Simulation summary

DFT-r2SCAN gives a Cd dopant on a Cu site in CoCuF6 in C2/m (1 out of 4) a theoretical widest gap near the Fermi level of 0.212 eV and a theoretical gap between filled and empty levels of 0.000 eV.
DFT (LDA) predicts that CoCuIn2 in P6/mmm has a density of states within about 0.4 eV of the Fermi level of 0.743 states/eV per atom, a spin polarisation near the Fermi level of -53.47 % and a largest spin moment on one atom of 1.059 μB.